{"formula": "Al1 Ba2 O6 Ta1", "sg": "P4/mmm, tetragonal", "xc": "MACE-MPA-0 (machine-learned potential)", "remark": "without LO-TO splitting", "top zone-centre optical mode [cm^-1]": 657}
{"formula": "Rb5Cd2As3", "sg": "I4/mmm", "xc": "PET-OMat-S (machine-learned potential)", "ΔEf [eV per atom]": -0.2}
{"formula": "Pb3 S2 Se1", "sg": "P-3m1, trigonal", "xc": "DFT (PBE)", "remark": "without LO-TO splitting", "top zone-centre optical mode [cm^-1]": 220}
{"formula": "purple plague (Al2Au)", "sg": "Fm-3m", "xc": "DFT (PBE)", "electronic density of states near the Fermi level (within about 0.2 eV) [states/eV per atom]": 0.306, "average band velocity magnitude at EF [10⁵ m/s]": 11.01, "G_VRH [GPa]": 38.12, "polycrystalline Young's modulus (Hill) [GPa]": 102.0, "stiffness matrix element C11 [GPa]": 139.3, "stiffness matrix element C12 [GPa]": 87.27}